DFT results

With MACE-MPA-0 (machine-learned potential), we obtain for monoclinic BiLaO4 in C2/c, No. 15 a Voigt–Reuss–Hill shear modulus of 47.78 GPa, a polycrystalline Young's modulus (Hill) of 125.0 GPa, a ν_H of 0.308, an isotropic aggregate V_P of 4.801 km/s, a v_t (polycrystal) of 2.529 km/s and a θ_D^el of 339.4 K.

With GGA-PBEsol, we obtain for monoclinic Ga2MgSe2S2 in C2, No. 5 (constrained to the MgAl2Se2S2 lattice) a Voigt–Reuss–Hill shear modulus of 19.42 GPa, a polycrystalline Young's modulus (Hill) of 50.50 GPa, a ν_H of 0.300, an isotropic aggregate V_P of 4.142 km/s and a v_t (polycrystal) of 2.212 km/s.